Q: What does PBE+D3(BJ) give for In$_{4}$Se$_{3}$S [R3m, no. 160]?
A: The atomic volume is 28.5 Å³/atom.

Q: What does optB88-vdW give for PtAu [P4/mmm, no. 123]?
A: The atomic volume is 16.9 Å³/atom.

Task: estimate the PET-OMAD-S (machine-learned potential) result for Sc$_{4}$InN$_{5}$ [I4/m, no. 87].
Answer: atomic volume 11.4 Å³/atom

Q: What does MACE-MPA-0 (machine-learned potential) give for Ru$_{2}$GeSi [P2$_{1}$, no. 4]?
A: The atomic volume is 13.9 Å³/atom.